| Compound | Symmetry | Method | Remark | Result |
|---|---|---|---|---|
| Nb5TiC5 | C2/m | anisotropic Eliashberg theory in r2SCAN | - | superconducting transition temperature from anisotropic Eliashberg theory in r2SCAN, including any correction for spin-orbit coupling 2.1 K |
| Hf3ScN4 | Pm-3m | the Boltzmann equation for a metal (on r2SCAN's electron-phonon coupling, with PBEsol's spin-orbit correction) | - | electronic mean free path ℓ at T = 300 K 6.6 nm; phonon-limited electrical resistivity at 300 K 12.73 micro-ohm cm; line resistivity at 8 nm linewidth and 300 K (square cross-section, r2SCAN with any spin-orbit coupling correction) 20.0 micro-ohm cm; Drude relaxation time at 300 K (r2SCAN, with any spin-orbit correction) 6.0 fs; resistivity along the most resistive direction divided by that along the least resistive (r²SCAN, any spin-orbit correction included) 1.00; electrical resistivity due to phonon scattering at 300 K in the direction of highest conductivity (r²SCAN plus any spin-orbit coupling correction) 12.73 micro-ohm cm |
| Ag4Hf3 | I4/mmm | r2SCAN meta-GGA | - | E_form -0.07 eV per atom |
| Li2ZnSiSe4 | I-42m | r2SCAN+rVV10 | - | calculated VBM–CBM gap 2.26 eV |
| CuLa4 | C2/m | r2SCAN meta-GGA | - | calculated VBM–CBM gap 0.00 eV |
| ScSbS3 | Pnma | HSE06 hybrid DFT | - | calculated minimum direct band gap 2.19 eV |
| VZn2 | Cmmm | r2SCAN+rVV10 | - | magnetic moment per atom 0.00 μB per atom |
| MnCd4Te5 | I-4 | Boltzmann equation in r2SCAN | without scattering by spins | anisotropy factor κ_lat(max)/κ_lat(min) at T = 300 K from the BTE with the r2SCAN meta-GGA 1.06; lowest directional κ_L at 300 K (r2SCAN, phonon BTE) 4.73 W/(m K); κ_l,avg at T = 300 K (r²SCAN) 4.94 W/(m K) |
| lithium borocarbide (LiBC) | P63/mmc | optB86b-vdW | - | calculated density 2.17 g/cm3; formation energy with respect to competing phases -82 meV/atom |
| Rh2Ac5O12 | C2/m | Boltzmann equation in r2SCAN | without scattering by spins | anisotropy factor κ_lat(max)/κ_lat(min) at T = 300 K from the BTE with the r2SCAN meta-GGA 1.84; lowest directional κ_L at 300 K (r2SCAN, phonon BTE) 5.52 W/(m K); κ_l,avg at T = 300 K (r²SCAN) 7.51 W/(m K) |
| CuLiO | I4/mmm | AMSET without the carriers' screening of phonons (r2SCAN's bands fitted to HSE06's, with spin-orbit coupling) | - | polar optical phonon (POP) fraction of intrinsic hole scattering at 300 K 99 %; p-type power factor anisotropy at 300 K (AMSET, best-axis peak over worst-axis value at the same doping) 1.3; p-type PF_max (AMSET, best axis, 300 K) 3.8 μW/(cm K²); σ (p = 10¹⁹ cm⁻³, 300 K, AMSET) 16 S/cm; μ_p from AMSET at 300 K and 10¹⁹ holes/cm³ 10 cm2/V·s |
| alpha-lithium aluminate | - | HSE06 hybrid DFT | - | magnetic moment per atom 0.00 μB per atom |
| double perovskite InBa2SbO6 | - | r2SCAN meta-GGA | - | rigidity modulus 90 GPa; modulus of elasticity in tension 225 GPa |
| SrCa2P2O8 | R-3m | HSE06 hybrid DFT | - | calculated VBM–CBM gap 7.40 eV |
| La4Mg3Rh2 | P2/m | r2SCAN meta-GGA | - | calculated density 5.51 g/cm3; formation energy with respect to competing phases 17 meV/atom; atomisation energy per atom 3.97 eV per atom; density of states at the Fermi level 0.63 per eV per atom |
| Hg2P3Cl | C2/c | r2SCAN+rVV10 | - | calculated density 6.71 g/cm3; formation energy with respect to competing phases -45 meV/atom; atomisation energy per atom 2.55 eV per atom |